DFT results

* formation of the F⁺ fragment ion from gaseous C₂F₅⁺ by neutral loss of CF₃CF, parent molecule: pentafluoroethyl radical: ωB97M-V//ωB97X-D3(BJ) (remark: not checked against measurements) dissociation energy D_0 13.01 eV
* gaseous In(CH2Ph)Cl2, name: (benzyl)dichloroindium: ωB97M-V//ωB97X-D3(BJ) (remark: not checked against measurements) vertical ionisation energy (VIE) 8.71 eV, IP_ad 8.25 eV, vertical EA 0.44 eV, adiabatic electron affinity E_ea 1.86 eV, vertical detachment energy (VDE) of the anion 2.86 eV
* aqueous [CrCl4(OH)(H2O)]²⁻, octahedral, quartet: B3LYP-D4/C-PCM with 12 explicit outer waters mean bond length ⟨Cr–Cl⟩ 2.414 Å, d_avg(Cr–OH) 1.936 Å, mean Cr–O(water) bond distance 2.045 Å, no. of H-bonds donated to outer H₂O 2, total number of HBs accepted from the outer solvating waters 8
* a-Al₂O₃ (7.2 F/nm²), F atom (bonded to Al of the surface; one of 2 alike) of reacted NF3 (split into NO (with O from the slab, with no bond to the surface) and 3 × F (on Al)), coverage 0.90 per nm²: r²SCAN ΔSCF on r²SCAN+rVV10 geometries (remark: its lab check passed, but had no case like this; one small patch, and a learned potential made the glass; the surface is metastable, as it has a lower form; other products may be lower; less sure, as electrons probably drifted into a level that the hole pulls down) F 1s binding energy (referenced to the vacuum level of the adsorbate-free surface, calibrated to one measured line) 691.84 eV